cubic Ti3Pd in Pm-3m, no. 221 by DFT-PBEsol => V/N 15.8 Å^3/atom
orthorhombic WTi3Si4 in Pmm2, no. 25 by PET-MAD-S 1.6 (machine-learned potential) => V/N 14.6 Å^3/atom
tetragonal Mo9PtCoCu in P4mm, no. 99 by MACE-MPA-0 (machine-learned potential) => V/N 14.9 Å^3/atom
trigonal Hf2Sn2PtS10 in P3m1, no. 156 by DFT (LDA) => V/N 20.5 Å^3/atom